gaseous B(CF3)3, name: tris(trifluoromethyl)borane | PBE0-D3(BJ)//ωB97X-D3(BJ) (remark: not checked against measurements; the ion is at best metastable) | adiabatic IP (cation undergoes rearrangement) 10.09 eV
ferroelectric Pca2_1 Hf<sub>0.5</sub>Zr<sub>0.5</sub>O<sub>2</sub>(111) film sandwiched between Ru(0001) electrodes under short-circuit conditions, 6 cation planes thick, ordered alloy, hcp Ru strained to fit the film, abrupt single-domain model, polarization counted from cubic fluorite, with Si in place of all the outermost cations at its top interface, polarized toward the top interface | r2SCAN+rVV10 (remark: the same calculation in HSE06 missed its lab check; the film became distorted at an interface) | n-type SBH (polarization away from the interface) 1.85 eV | electron injection barrier at the electrode to which the polarization points 2.33 eV | hole Schottky barrier height with polarization pointing away from the interface 2.62 eV | p-type Schottky barrier with polarisation pointing towards the interface 2.15 eV
gas-phase dissociative ionization e⁻ + ZrCl3(OMe) → ZrCl3 + OCH3⁺ (rearranged) + 2 e⁻ | B2GP-PLYP-D3(BJ)//ωB97X-D3(BJ) (remark: not checked against measurements) | 0 K thermochemical limit for the reaction 12.29 eV
sulfur-doped InP (F-43m) with a dopant concentration of 3.1×10²⁰ atoms/cm³ (1.56% of the phosphorus replaced), ordered neutral dopants, r2SCAN+rVV10 lattice parameters of the pristine host, spin-orbit coupling neglected | LAK on r2SCAN geometries (remark: the same calculation in HSE06 missed its lab check; the sampled k-points may miss some valleys) | electron optical mass 0.276 mₑ | unscreened plasma frequency 1.24 eV
Ir(111), with a quarter layer of O in fcc hollows (2×2), band of the symmetric Ir-O stretch of O bonded to three Ir (4 modes per cell), cell area 1.0 nm² | DFT (PBEsol) | average length of the bonds undergoing the stretching vibration 2.036 Å
W(C<sub>2</sub>H<sub>5</sub>)F<sub>3</sub>/W(110) | rev-vdW-DF2 (remark: this method missed its lab check) | formation energy referenced to solid W and gas-phase CH<sub>4</sub>, HF and H<sub>2</sub> -2.20 eV
two-atom system of uncharged F and Ni in free space, lowest electronic state found, positive when Ni carries the partial positive charge | scalar-relativistic r2SCAN | dipole moment at R = 0.125 Å -0.51 D | dipole moment at R = 0.15 Å 0.19 D | dipole moment at R = 0.2 Å 0.61 D | dipole moment at R = 0.25 Å 0.71 D | dipole moment at R = 0.3 Å 0.81 D | dipole moment at R = 0.35 Å 0.82 D
F/a-Al<sub>2</sub>O<sub>3</sub> at 7.2 F atoms nm⁻², surface Al atom (bonded to 3 O and F, and to Cl of the adsorbate; 3.0 Å below the adsorbate-free surface's top heavy atom) beside intact adsorbed TiCl4, adsorbed at a surface density of 0.90 × 10¹⁴ per cm² | PBEsol ΔSCF on r2SCAN+rVV10 geometries (remark: its lab check passed, but had no case like this; one small patch, and a learned potential made the glass; the surface is metastable, as it has a lower form; partly dissociated, with a bond stretched by over 18%; a bond of the surface opens) | E<sub>B</sub>(Al 2p3/2) − E<sub>B</sub>(substrate Al 2p3/2) -0.07 eV
the aqueous oxidation of the Si-Si bond of Si(SiH3)2(OH)-SiH3 (a cluster model of silicon) by HO2⁻, 4 further explicit waters, etchant at 1 mol/L, multistep oxidation | PBE0-D3(BJ)/SMD//B3LYP-D4 (remark: this method missed its lab check) | ΔG(separated reactants → reactant complex) at 25 °C -18.8 kJ/mol | G<sub>rel</sub> of the 1st TS (forming Si–O bond, 25 °C, zero at separated reactants) 25.5 kJ/mol | ΔG of the adduct intermediate with respect to the separate reactants at 25 °C 3.5 kJ/mol | ΔG(25 °C) for separated reactants → TS2 (Si–Si and O–O cleavage with Si–O formation and H transfer) 16.3 kJ/mol | relative free energy of the product complex (PC) at 25 °C, with the sum of the isolated reactants set to zero -509.4 kJ/mol
acidic Si–O hydrolysis by H<sub>3</sub>O⁺(aq) in borosilicate glass modeled as the Si(OH)<sub>3</sub>–OB(OH)<sub>2</sub> cluster, 3 extra explicit H2O, [etchant] = 1 M, associative pathway | ωB97M-V/C-PCM//B3LYP-D4 (remark: this method missed its lab check; probably too high, as the hydronium must stay beside the bond) | maximum Gibbs energy rise from the reactants or any minimum to a later transition state at 25 °C 83.2 kJ/mol | base-10 logarithm of the per-bond Eyring rate in s⁻¹ at 25 °C and an etchant concentration of 1 mol L⁻¹ -1.8
In-substituted wurtzite AlN (25% of all cation sites) with substitution limited to every second c-plane cation layer, no external stress, supercell composition Al<sub>36</sub>In<sub>12</sub>N<sub>48</sub> | DFT (PBEsol) | open-circuit longitudinal sound velocity along the c axis 8.86 km s⁻¹
Y-doped, O-deficient tetragonal Hf<sub>0.5</sub>Zr<sub>0.5</sub>O<sub>2</sub> (P42/nmc) with Y on 6.25% of cation sites and compensating vacancies on 1.56% of O sites, +3% biaxial strain relative to the polar phase's (111) plane, lowest-energy orientation for this phase, one Hf<sub>15</sub>Zr<sub>15</sub>Y<sub>2</sub>O<sub>63</sub> SQS cell | r2SCAN+rVV10 (remark: the tetragonal cell is distorted, and is tetragonal only on average) | mass density ρ 7.871 g cm⁻³ | effective polar-mode frequency 215 cm⁻¹
wurtzite GaN alloyed with Mg and Nb at 16.7% and 8.33% of the cation sites, respectively, fully relaxed, one Ga<sub>36</sub>Mg<sub>8</sub>Nb<sub>4</sub>N<sub>48</sub> SQS, lowest unconstrained polarization switching pathway found for 48 f.u. | HSE06 on r2SCAN+rVV10 geometries | calculated E<sub>g</sub> (at the transition state) 2.40 eV
cubic BeCu [Pm-3m, No. 221], slip on (110) with slip vector [001] | RPBE on r2SCAN geometries (remark: not checked against measurements) | unstable stacking fault energy γ<sub>usf</sub> with relaxation only normal to the slip plane 1032 mJ/m²
α-N<sub>4</sub>Si<sub>3</sub>, Zr-for-Si substitution (ZrSi), substitutional on Wyckoff letter c (multiplicity 6), nitrogen coordination number 4, mean neighbour distance 1.74 Å | hybrid DFT (HSE06) | full width at half maximum of the emission band at 300 K for hole capture at charge -1 0.67 eV
Ti2N [P42/mnm], Ti migration by the vacancy mechanism, self-diffusion | HSE06 on r2SCAN geometries (remark: not checked against measurements; a hybrid on so coarse a k-mesh is unreliable in a metal; activation energies built on it missed their lab check) | E<sub>m</sub> (3D) 2.47 eV
an isolated pair of neutral Na and Au atoms, lowest electronic state found, relative to the separate atoms | scalar-relativistic ωB97M-V (remark: not checked against measurements) | interatomic potential energy U(r) at r = 0.25 Å 8281.4 eV | interatomic potential energy U(r) at r = 0.3 Å 5301.8 eV | interatomic potential energy U(r) at r = 0.35 Å 3566.8 eV | interatomic potential energy U(r) at r = 0.4 Å 2496.0 eV | interatomic potential energy U(r) at r = 0.45 Å 1790.1 eV | interatomic potential energy U(r) at r = 0.5 Å 1303.9 eV
amorphous In-Ga-O with In:Ga = 1:1, Ga atom (bonded to 5 O at 1.81 to 2.11 Å), defect-free, melt-quenched sample 4 | HSE06 on r2SCAN geometries (remark: such values missed their lab check; a learned potential made the glass) | ⁷¹Ga C_Q -19.7 MHz
cubic Ni<sub>2</sub>SiTa<sub>3</sub> [Fd-3m, No. 227], relaxed using the r2SCAN functional | LAK | Sharvin conductance per unit area through the (001) plane 0.203 ×10¹⁵ S/m² | Sharvin conductance per unit area through the (110) plane 0.211 ×10¹⁵ S/m² | Sharvin conductance per unit area through the (111) plane 0.215 ×10¹⁵ S/m²
Mo (110), bare, reaction [C5H4N]* + Ru(EtCp)2 → EtCp* + [C5H4N]Ru(EtCp)* (Ru(EtCp)2 = bis(ethylcyclopentadienyl)ruthenium) at a full inhibitor layer of pyridine (bound by pyridine → C5H4N* + ½ H2; 4.6 per nm²), less one molecule per cell,, 1.54 nm² periodic slab, gas held at 10 Pa | transition-state theory on r2SCAN+rVV10 (remark: not checked against measurements; from a constrained structure, not a true saddle; with estimated vibrations) | log₁₀ of the Arrhenius prefactor for the surface reaction starting from the adsorbed state, in s⁻¹, at 250 °C 12.9 | log10(k/s⁻¹) from the adsorbed state at 250 °C -20.5
the second transition state in the aqueous cleavage of the Si-O bond of SiF3-OSi(CH3)3 (a cluster model of a silylated oxide or low-k film) by HF2⁻, 3 further explicit waters, etchant at 1 mol/L, associative path; at this point: Si-F forms and 4 H transfers | ωB97M-V/SMD//B3LYP-D4 | Wiberg bond index (WBI) for the Si-O bond to the departing group 0.63 | charge of the central Si in Knizia's intrinsic atomic orbital scheme 2.01 e | q<sub>IAO</sub>(leaving O) -0.99 e | Wiberg bond order (WBO) of the forming silicon–fluorine bond 0.14
In-Ga-Zn oxide (amorphous, 3:1:2 metal atomic ratio), O atom (neighbours In at 2.16 Å (which has 5 O), In at 2.16 Å (5 O), Ga at 2.17 Å (5 O), In at 2.24 Å (6 O)), defect-free, melt-quenched sample 4 | r2SCAN ΔSCF (remark: not checked against measurements; a learned potential made the glass) | O 1s core-level shift (CLS) from the mean O binding energy in the pristine film -0.52 eV
1T-TiS<sub>2</sub> monolayer, free-standing, with one top-side S point vacancy and one Ru atom, adatom site after deposition from below | r2SCAN+rVV10 (remark: this method missed its lab check) | h above the central plane of the sheet -1.66 Å
Ru (0001), bare, reaction SiH2(NEt2)2 → SiH(NEt2)2* + H* (SiH2(NEt2)2 = bis(diethylamino)silane) at a full inhibitor layer of (dimethylamino)trimethylsilane (bound by SiMe3(NMe2) → SiC5H14N* + ½ H2; 1.9 per nm²), 1.57 nm² supercell | rev-vdW-DF2//r2SCAN+rVV10 (remark: not checked against measurements; the inhibitors move aside, over an unknown barrier) | ΔE<sub>rxn</sub> (separated reactants → adsorbed products) -1.31 eV